Task: estimate the r2SCAN result for a Ge-for-Al substitution ($\mathrm{Ge_{Al}}$) (10-fold site) in monoclinic LaMn$_4$Al$_8$ intermetallic [C2/m, #12] (1 out of 16) (remark: not the ground state).
Answer: cell length a 10.36 Å, b-axis lattice constant 9.001 Å, unit-cell parameter c 5.197 Å, average bond length at the dopant site (10 nearest neighbors) 2.757 Å and relative change in mean atomic volume -0.764 %

Q: What does r2SCAN give for the (10$\bar{1}$0) surface plane of hexagonal hafnium rhodium arsenide (HfRhAs) [P$\bar{6}$2m, #189] (t$_{film}$ = 17.2 Å)?
A: The work function Φ is 3.72 eV.

Task: estimate the HSE06 result for MoCoNi2Si5 [Imm2].
Answer: calculated electronic band gap 0.00 eV

Q: What does r2SCAN give for the (110) surface plane of tetragonal Rh$_2$Pt$_3$ intermetallic [I4/mmm, #139] (t$_{film}$ = 7.7 Å)?
A: The surface energy σ is 2.26 J/m2.